Within PBE, rhombohedral Zr3Si3N8 (#146) (+1.6% uniaxial strain along [0001], other dimensions held) is found to have a strain energy E_s of 3.271 meV/atom and a uniaxial tensile stress (negative in compression) of 5.577 GPa.

hexagonal Hf2P (#189) (+3% biaxial strain in the (0001) plane) was studied in PBEsol, where its calculated bandgap equals 0.00 eV.

Within GW (G0W0 from PBE), trigonal BiLuO3 (#156) (remark: doubtful) is found to have a calculated E_g (direct) of 2.449 eV.

monoclinic GeHfO4 (#4) was studied in PBEsol (remark: doubtful), where its hole effective mass (harmonic mean over directions) equals 2.951 m0.

InSbOF5 (C2/m) was studied in SevenNet-0 (machine-learned potential) (remark: without LO-TO splitting), where its top zone-centre optical mode equals 650 1/cm.

Within r2SCAN+SOC, orthorhombic CsCu2I3 (#63) is found to have a calculated bandgap of 2.29 eV.

monoclinic Ge3SiO8 (#10) (+0.8% biaxial strain in the (010) plane) was studied in PW91, where its calculated bandgap equals 1.79 eV.

Within PBEsol, monoclinic ZrSiO4 (#5) (remark: doubtful) is found to have an a of 5.845 Å, a b of 10.12 Å, a c lattice constant of 9.466 Å and a Zr-site bond length averaged over the 4 nearest neighbours of 1.937 Å.

Within PBE, AuSn4 (Ccce) (on the lattice of IrSn4) (remark: doubtful) is found to have an electronic density of states near the Fermi level (within about 0.2 eV) of 0.383 states/eV per atom.

SrEu3O4 (Pm-3m) was studied in MACE-MPA-0 (machine-learned potential), where its Hill-averaged shear modulus G_H equals 59.64 GPa, its Young's modulus (Voigt–Reuss–Hill average) equals 146.0 GPa, its elastic constant C11 equals 170.2 GPa, its elastic constant C12 equals 46.92 GPa, its elastic constant C44 equals 58.36 GPa and its ν_H equals 0.224.

Within HSE06@PBE, CaMg2Sb2 (P-3m1) (+1.5% biaxial strain in the (0001) plane) is found to have a calculated bandgap of 1.15 eV.

tetragonal Ti2Nb2Co5Ni (#123) (-0.75% uniaxial strain along [110]) was studied in PBE, where its a equals 3.039 Å, its c lattice constant equals 14.30 Å, its ρ_calc equals 7.985 g/cm3, its mean NN distance equals 2.544 Å, its minimum first-shell distance around Nb equals 2.537 Å and its longest center-to-vertex distance in the Nb coordination polyhedron equals 2.695 Å.

orthorhombic GeSnO3 (#38) (at 7.5 GPa) was studied in PBE, where its volume equals 13.0 Å^3/atom.

trigonal LaBiIn2O6 (#164) was studied in r2SCAN, where its calculated E_g (direct) equals 2.857 eV.

Within rigid-ion Morse (force field), rhombohedral Mg2GeSiO6 (#146) (R3 order with 25% unlike pairs) is found to have a volume of 9.6 Å^3/atom.

orthorhombic TiGeO4 (#30) (on the lattice of SnGeO4) was studied in SCAN, where its calculated bandgap equals 2.45 eV.

Within r2SCAN, monoclinic Rb6ClBr5 (#12) (-1% biaxial strain in the (100) plane) is found to have an a of 11.68 Å, a b of 8.115 Å, a c lattice constant of 9.063 Å, a ρ_calc of 3.863 g/cm3, a mean NN distance of 3.487 Å and a minimum first-shell distance around Rb of 3.461 Å.

hexagonal Hf4AlN3 (#194) (on the lattice of Ti4AlN3) was studied in LAK, where its electronic density of states near the Fermi level (within about 0.4 eV) equals 0.191 states/eV per atom.

monoclinic Au7Cu (#12) was studied in MACE-MPA-0 (machine-learned potential), where its ΔH_f equals 0.00 eV/atom.

YGaAlN3 (Imm2) was studied in MACE-MPA-0 (machine-learned potential) (remark: without LO-TO splitting), where its top zone-centre optical mode equals 571 1/cm.

Within rev-vdW-DF2, Si7C (P3m1) (+1.6% uniaxial strain along [11-20]) (remark: doubtful: it includes the strain energy of another functional's geometry) is found to have a strain energy E_s of 2.161 meV/atom.

Within PBE, trigonal WTaSe3Te (#156) (+2.4% biaxial strain in the (0001) plane) is found to have an electronic density of states near the Fermi level (within about 0.2 eV) of 0.473 states/eV per atom.

Within PBE, rock-salt TiC (remark: without LO-TO splitting) is found to have a top zone-centre optical mode of 515 1/cm.

cubic Ca3AsI3 (#221) was studied in PET-MAD-S 1.6 (machine-learned potential), where its Hill-averaged shear modulus G_H equals 20.40 GPa, its Young's modulus (Voigt–Reuss–Hill average) equals 50.33 GPa, its elastic constant C11 equals 74.03 GPa, its elastic constant C12 equals 10.21 GPa, its elastic constant C44 equals 15.00 GPa and its ν_H equals 0.234.

monoclinic ScNbVMo (#6) (+2.25% uniaxial strain along [100]) was studied in PW91, where its electronic density of states near the Fermi level (within about 0.2 eV) equals 1.306 states/eV per atom and its Fermi-surface average of v_F equals 2.815 10⁵ m/s.

orthorhombic LiZr2NiIn (#65) was studied in LDA, where its lowest q = 0 optical phonon frequency ν_opt (minus sign if imaginary) equals 87.25 1/cm.

Within PBE, LiNbO3-type ZnGeO3 (#161) is found to have a hole effective mass (harmonic mean over directions) of 2.440 m0.

orthorhombic HfSi (#65) was studied in PBE, where its lowest q = 0 optical phonon frequency ν_opt (minus sign if imaginary) equals 85.70 1/cm.

Within r2SCAN, face-centered cubic Au is found to have an electronic density of states near the Fermi level (within about 0.2 eV) of 0.271 states/eV per atom, a Fermi-surface average of v_F of 14.22 10⁵ m/s, a Hill-averaged shear modulus G_H of 18.79 GPa, a Young's modulus (Voigt–Reuss–Hill average) of 54.19 GPa, an elastic constant C11 of 169.7 GPa and an elastic constant C12 of 147.4 GPa. In experiments on it, the shear modulus is 28.5 GPa (polycrystal, hard drawn), the Young's modulus is 79 GPa (fcc), the C11 is 192.9 GPa (single crystal) and the C12 is 157 GPa (single crystal, 298 K, adiabatic).

monoclinic Y2ScAlN4 (#10) was studied in PET-OMAD-S (machine-learned potential) (remark: without LO-TO splitting), where its top zone-centre optical mode equals 646 1/cm.

PAsO4 (Pnma) (-1% biaxial strain in the (100) plane) was studied in HSE06@PBE, where its calculated bandgap equals 6.51 eV.

tetragonal LaSi2NbO8 (#119) was studied in PBE, where its ρ_calc equals 4.748 g/cm3, its mean NN distance equals 1.756 Å, its a equals 6.946 Å, its c lattice constant equals 6.031 Å and its La-site bond length averaged over the 8 nearest neighbours equals 2.407 Å.